First-principles data

Within PBEsol, the band of the torsion of CH3 bonded to Si (mixed with the skeletal bend at OH bonded to two Al; skeletal bend at Al bonded to six O; 4 modes per cell) at the reacting site before the step O-SiMe3* + AlMe3 → O-AlMe2* + SiMe4 (earlier: SiMe3(NMe2) binds at O-H and loses NMe2 as HNMe2) on surface-hydroxylated α-Al2O3(0001) with bridge-bonded OH at an areal density of 15.3 nm⁻² (supercell cross-section 1.4 nm²) (remark: not checked against measurements; less sure, as it couples to atoms that were held) is found to have an absolute IR intensity A per cell (E-field perpendicular to the surface) of 5.4 km/mol. Within binary-encounter-Bethe (BEB) theory on G0W0 levels//ωB97X-D3(BJ), gaseous Al(NEtMe)3 (name: tris(ethylmethylamido)aluminium) (remark: this method missed its lab check) is found to have a maximum total electron-impact ionization cross section of 38.1 Å². Within HSE06, a Hf atom occupying an Al lattice site paired with a Ti atom occupying an Al lattice site in wurtzite AlN (P63mc) (charge -1, spin 3/2, about C1 symmetry, nucleus: Hf with 4 N at 2.02 to 2.15 Å, part of the defect, 2.75 Å from the atom with the most spin) (remark: hardly checked against measurements for such a metal; the ground state is unsure; the orbital term is left out, and may be large; the isotropic part lacks core polarization) is found to have a ¹⁷⁷Hf A-tensor eigenvalue of smallest magnitude of 44.1 MHz, a ¹⁷⁷Hf HFC principal value A_ii (second largest in magnitude) of 44.7 MHz and a largest-magnitude principal value of the ¹⁷⁷Hf hyperfine tensor of 72.7 MHz. Within HSE06 on r²SCAN+rVV10 geometries, Sr-Hf codoped zincblende AlN with 8.33% and 8.33% of the cations replaced, respectively (zero stress, one Al40Sr4Hf4N48 special quasirandom structure (SQS)) (remark: this method missed its lab check) is found to have a computed VBM–CBM gap (counting any defect levels) of 3.1 eV. The band of the Hf-Cl stretch of Cl bonded to Hf (the higher in wavenumber of 2 such; one mode per cell) at the reacting site after the step N-H* + HfCl4 → N-HfCl3* + HCl on aminated monoclinic HfO2(001) with 3.8 bridging NH2 and 3.8 bridging OH per nm² (supercell cross-section 1.1 nm²) was studied in r²SCAN+rVV10 (remark: such values missed their lab check in r2SCAN+rVV10; the product may have lower forms), where its harm. freq. equals 362 1/cm and its harmonic frequency of the deuterated isotopologue (D replacing H) equals 362 1/cm. Within r2SCAN, an O atom (bonded to 2 In and 1 Ga; 2.75 Å from the defect) at an O vacancy holding one H (charge +1; as H on metal; the missing O was bonded to 1 In, 1 Ga and 1 Zn; nearest metals Ga at 1.7 Å, Zn at 1.8 Å, In at 2.3 Å, Zn at 3.4 Å and In at 3.5 Å) in amorphous multicomponent oxide with In, Ga and Zn cations in a mole ratio of 5:1:3 (remark: not checked against measurements; a learned potential made the glass; without the cell's charged background, about 0.2 eV higher per unit of positive charge; with the core hole its sign may differ) is found to have an O 1s XPS binding energy shift (initial-state approximation) referenced to the mean of all O sites in the defect-free film of 0.17 eV and an initial-state chemical shift of the O 1s XPS binding energy from the same atom's defect-free value of 0.14 eV. Within r²SCAN+rVV10, Sc/Mo co-substituted Pca2₁ ZrO2 (Sc on 12.5% of cation sites, Mo on 6.25% of cation sites) (zero stress, one Zr26Sc4Mo2O64 special quasirandom structure (SQS)) is found to have a CN_eff(Sc) of 6.4, a mean Sc bond length of 2.150 Å, a CN_eff(Zr) of 6.6, a mean Zr bond length of 2.139 Å, a CN_eff(Mo) of 5.2 and a mean Mo bond length of 1.905 Å. Within PBEsol, wurtzite AlN with Be on 8.33% of the cation sites and Zr on 8.33% of the cation sites (stress-free, one quasi-random Al40Be4Zr4N48 cell, uniform polarization reversal through the layered hexagonal structure) (remark: the same calculation in r2SCAN+rVV10 missed its lab check; real films switch at far lower fields) is found to have an intrinsic coercive field for forward switching, from the steepest slope of the energy path of 18.1 MV/cm and an intrinsic coercive field from the maximum slope of the switching path, backward of 19.2 MV/cm. Mg at a substitutional site paired with Sn at a substitutional site in diamond (C) (charge +2, spin 1, about C3v symmetry, nucleus: C with 3 C at 1.50 to 1.51 Å and 1 Sn at 2.01 Å, with the most spin, mean of 3 alike) was studied in HSE06 (remark: probably depends on the cell's size), where its A_iso(¹³C) equals 19.0 MHz, its anisotropic ¹³C HFC A_aniso (A∥ = A_iso + 2A_aniso) equals 13.7 MHz, its ∫(ρ↑ − ρ↓) dV over the atom's Voronoi cell equals 0.227 electrons, its s-orbital spin population in the atom's PAW sphere equals 0.010 electrons and its N_p↑ − N_p↓ in the atom's PAW sphere equals 0.150 electrons. Within rev-vdW-DF2, an ordered monolayer of the amine C4H11N (R-NH2 → RNH2*, R = butyl) on bare TiC(100) (4.29 molecules per nm², 2 per cell) (remark: this kind of calculation missed its lab check) is found to have a monolayer height, measured from the uncoated surface's highest atom to the molecules' highest atom with H omitted of 5.7 Å. Within r²SCAN+rVV10, wz-GaN with a cation-site Lu concentration of 33.3% ((0001) film, ε_xx = ε_yy = -3%, single SQS cell (Ga32Lu16N48), lowest unconstrained switching pathway found, 48 f.u. switched) (remark: not checked against measurements) is found to have a ΔE_sw (switching barrier) of 80.8 meV per formula unit. NbN (Fm-3m) (under uniaxial tension along [211], all other stress components relaxed) was studied in r2SCAN (remark: in r2SCAN the structure is unstable, or nearly so, even before it's strained), where its stored elastic energy at 27.5% elongation equals 383.3 meV atom⁻¹. Within LAK with a full core hole on r²SCAN geometries, an O atom (neighbours Ga at 1.82 Å (which has 4 O), Ga at 1.84 Å (5 O), Ga at 2.08 Å (5 O)) in amorphous multicomponent oxide with In, Ga and Zn cations in a mole ratio of 1:2:1 (defect-free quenched configuration #6, spectral broadening 1 eV, measured ZnO peak used as the energy calibration standard) (remark: not checked against measurements; a learned potential made the glass) is found to have an oxygen K-edge photoabsorption cross section at peak 1 of 2 of 1.18 Mb and an O K-edge absorption cross section at the 2nd of 2 peaks of 0.40 Mb. Mn on Hf's site in HfSiO4 (I41/amd) (charge 0, spin 3/2, about C2v symmetry, nucleus: Si with 4 O at 1.63 to 1.64 Å, 3.68 Å from the atom with the most spin, mean of 2 alike) was studied in PBEsol on HSE06 geometries (remark: the isotropic part lacks core polarization), where its A_iso(²⁹Si) equals -4.13 MHz and its A_dip(²⁹Si) (A∥ = A_iso + 2A_dip) equals -0.54 MHz. The reaction H(g) + NH2* → NH* + H2(g) (abstraction by a radical) at a surface Si atom on otherwise H-covered 2×1 surface of 3C-SiC(001) (H on an adjacent Si, 1.52 nm² surface cell) was studied in rev-vdW-DF2//r²SCAN+rVV10 (remark: r2SCAN+rVV10 missed its lab check on barriers; an electron probably moves on adsorption; the surface has already gained unpaired spins), where its surface reaction barrier from the adsorbed reactant, E_act equals 0.98 eV. anatase TiO2 co-doped with 1 Nd and 1 Ta on Ti sites per 16 formula units (lowest-energy arrangement found, σ = 0, space group Pm, anatase reference axes with a ≤ b, monodomain at 0 K, constant strain) was studied in LDA (remark: the same calculation in r2SCAN+rVV10 missed its lab check; functionals disagree on whether it's polar; the cell is polar, so this may be a frozen ferroelectric's response), where its relative permittivity ε_r in the b direction from the D–E chord between ±1 MV/cm equals 66.0, its field-induced polarization along b at 1 MV/cm equals 5.75 μC/cm2 and its energy-storage density W at E = 1 MV/cm (E ∥ b) equals 2.36 J/cm³. Within HSE06, a Zr atom occupying a La lattice site paired with a vacancy on the O sublattice in hexagonal La2O3 (P-3m1) (charge -2, spin 3/2, on the O site with 4 La at a mean 2.39 Å, about C3v symmetry, nucleus: La with 7 O at 2.36 to 2.79 Å, 3.7 Å from the atom with the most spin) (remark: hardly checked against measurements for such a metal; the orbital term is left out, and may be large; the isotropic part lacks core polarization) is found to have an isotropic part of the ¹³⁹La hyperfine tensor of 57.2 MHz and an anisotropic ¹³⁹La hyperfine coupling constant b (A∥ = a + 2b) of 6.65 MHz. Within r²SCAN on r²SCAN+rVV10 geometries, the reaction La-O + CH3OH → La-OCH3 + H-O of one molecule with one La-O bond in a-La2Si2O7 (one typical site with d(La–O) = 2.74 Å, CN(attacked La) = 7 O, CN(leaving O) = 4 La, ∠La–O–La = 94°, 105° and 133° to this bond) (remark: barely checked against measurements; a learned potential made the glass; other bonds change too; probably about 0.2 eV too low, to judge by coupled cluster on molecules; the search is unsure in glasses with a metal) is found to have a transition state energy E_TS (referenced to the free gas and pristine glass) of 2.13 eV and an activation energy relative to the molecule's lowest-energy state next to the bond of 0.21 eV. Within r²SCAN+rVV10, the band of the N-C stretch of CH2 bonded to C and N (mixed with the N-C stretch of CH3 bonded to N; the higher in wavenumber of 2 such; 3 modes per cell) at the reacting site after the step N-H* + Hf(NEtMe)4 → N-Hf(NEtMe)3* + HNEtMe on (2×1)-reconstructed Si(100) surface with each dimer capped by one NH2 and one H and all NH2 on the same side of the row (supercell cross-section 1.2 nm²) (remark: not checked against measurements; the product may have lower forms) is found to have an absolute IR intensity A per cell (E-field perpendicular to the surface) of 9.8 km/mol. Within r²SCAN on r²SCAN+rVV10 geometries, a surface O atom (bonded to H and Si, and to In of the adsorbate; 0.1 Å above the adsorbate-free surface's top heavy atom) beside the adsorbed product of the step O-InMe2* → O-In(CH2)* + CH4 (earlier: InMe3 binds at O-H and loses Me as CH4) on (101) surface of α-cristobalite SiO2 with a single-silanol density of 4.9 nm⁻² (adsorbed at a surface density of 0.61 × 10¹⁴ per cm²) (remark: the product may have lower forms) is found to have an initial-state Bader charge of O (no core hole) of -1.48 e and a Bader charge on O in the core-hole state, including the charge of the hole of -0.88 e. Within rev-vdW-DF2, Zn(C2H5)2Cl adsorbed on W(110) (remark: a bond is so stretched that an adsorbate may be little more than its pieces; some starts fell apart, so it may be short-lived) is found to have a shortest C–W bond length between adsorbate and surface of 2.25 Å, a shortest Cl–W bond length between adsorbate and surface of 2.57 Å, a r(Zn–C) within the adsorbate of 1.95 Å, an adsorbate C–C bond length of 1.53 Å and a r(Zn–Cl) within the adsorbate of 2.27 Å. Within transition-state theory with Eckart tunneling on r²SCAN-D4//ωB97X-D3(BJ) (ωB97X-V for some structures), the gas-phase reaction RuF5 + H2O2 → Ru(OOH)F4 + HF (remark: the same calculation in ωB97M-V missed its lab check on rates; overstated, as the saddle lies below the reactants) is found to have a log10 k at 100 °C (high-pressure limit, k in cm³ molecule⁻¹ s⁻¹) of -17.7, a log10 k at 200 °C (high-pressure limit, k in cm³ molecule⁻¹ s⁻¹) of -16.8, a log10 k at 300 °C (high-pressure limit, k in cm³ molecule⁻¹ s⁻¹) of -16.1 and a log10 k at 400 °C (high-pressure limit, k in cm³ molecule⁻¹ s⁻¹) of -15.6. Within LC-ωPBE-D3(BJ)/SMD//B3LYP-D4, Ge-O bond breaking by HF(aq) in GeO modeled as a Ge(OH)-OGeOH cluster (microsolvated by 3 extra waters, 1 mol/L etchant, associative route) (remark: this method missed its lab check; no saddle was found, so a constrained structure stands in for it) is found to have a ΔG‡(TS1) relative to separated reactants (Ge–F formation + 2 H transfers, 25 °C) of 24.7 kJ mol⁻¹ and a Gibbs energy of the fourth transition state relative to the separated reactants (Ge-O forms and Ge-O breaks, 25 °C) of -7.5 kJ/mol. Within r²SCAN+rVV10, wurtzite AlN with Ca on 16.7% of the cation sites and Ti on 16.7% of the cation sites ((0001) film at +3% biaxial strain, one quasi-random Al32Ca8Ti8N48 cell, uniform polarization reversal through the layered hexagonal structure) is found to have a volume per cation site at the transition state of 21.42 Å3, a c/a ratio at the transition state of 1.319 and a computed VBM–CBM gap (at the transition state) of 0.7 eV. An added N atom (bonded to 4 W at 1.93 to 2.20 Å; in the electrode's outer plane that the polarization points towards) at N on O's site (in the electrode's outer plane that the polarization points towards) in a stack of orthorhombic Hf0.5Zr0.5O2 between W(001) electrodes with 6.0 more O per nm² was studied in PBEsol ΔSCF on r²SCAN geometries (remark: atoms' shifts narrowly missed their lab check; one small model of the interface; the stack has a lower, rebuilt form; includes a wider rearrangement of the stack; atoms move off their sites; the oxide's binding energies are probably too high), where its Fermi-level-referenced N 1s binding energy (calibrated with one measured line) equals 397.80 eV. gaseous BMe2(NiPr2)⁺ (doublet, cation of: (diisopropylamino)dimethylborane) was studied in ωB97X-D3(BJ), where its boron–carbon distance (centre to ligand) equals 1.560 Å, its boron–nitrogen distance equals 1.506 Å, its C-B-C bond angle equals 124 deg and its angle subtended at B by C and N equals 118 deg. Within RPBE, ZrC (Fm-3m) (in tension along [100], other stresses relaxed) (remark: past the first instability in r2SCAN) is found to have a true axial stress σ_t under 10% tensile strain of 23.2 GPa, a true axial stress σ_t under 12.5% tensile strain of 25.4 GPa, a true axial stress σ_t under 15% tensile strain of 26.8 GPa, a true axial stress σ_t under 17.5% tensile strain of 27.5 GPa, a true axial stress σ_t under 20% tensile strain of 27.7 GPa and a true axial stress σ_t under 22.5% tensile strain of 27.4 GPa. Within RPBE//rev-vdW-DF2, loss of one CH3CH(CH2)CH3 ligand from adsorbed Al(CH3CH(CH2)CH3)3 to give adsorbed Al(CH3CH(CH2)CH3)2 and adsorbed CH3CH(CH2)CH3 on Al/Ni-terminated NiAl(110) carrying 1.8 CH2CHCH2 per nm² (cell cross-section 1.64 nm^2) (remark: the barrier may be too high, as the path starts above the reactants' lowest state; the saddle has no imaginary mode on a rigid slab; the layer rearranges into a higher form than its reference, and a lower one may exist; any barrier to entering the layer is left out) is found to have an E_a,app (from the gas-phase reactant) of 1.39 eV. a CuInP2S6-type monolayer of CuInP2Se6 (with -1% strain applied biaxially, polarization flipped uniformly at constant lattice parameters) was studied in r2SCAN (remark: not checked against measurements), where its ferroelectric switching barrier equals 134.12 meV per 10-atom cell. perovskite BaTiO3 with 6 Pb for Ba in 8 formula units (one quasi-random cell, stress-free) was studied in LDA (remark: not checked against measurements), where its formation energy relative to 0.25 perovskite BaTiO3 + 0.75 perovskite PbTiO3 equals 9.3 meV per formula unit. Within r2SCAN, the recoil ejection of H2O from the surface of amorphous InGaZnO4 slab, bare before 6.0 HCl per nm² were added (whole H2O group kicked along the outward surface normal, 1 O–Ga bond to the surface, group's O atom 1.87 Å below the topmost atom, 1.16 nm² cell, 0 K) (remark: a learned potential made the glass) is found to have a d(O–Ga) for the bond to the surface before the kick of 1.92 Å, a group-internal mean O–H bond length, pre-kick of 1.02 Å, a Q_Bader(group) before recoil of 0.03 e, a net atomic charge from Bader analysis of the O atom about to be kicked of -1.34 e and a mean Bader charge on the bonded Ga neighbors before the kick of 1.90 e. Within r2SCAN, an In atom (bonded to 6 O; 3.57 Å from the defect) at interstitial H (charge -1; as H on metal; nearest metals Zn at 1.6 Å, Ga at 1.8 Å, In at 3.1 Å, In at 3.3 Å and In at 3.3 Å) in amorphous multicomponent oxide with In, Ga and Zn cations in a mole ratio of 3:1:1 (remark: such values missed their lab check, which had only other elements; a learned potential made the glass; usually not the lowest form at this charge) is found to have a nuclear quadrupole interaction constant C_Q(¹¹⁵In) of -133 MHz and an EFG asymmetry parameter η of 0.53.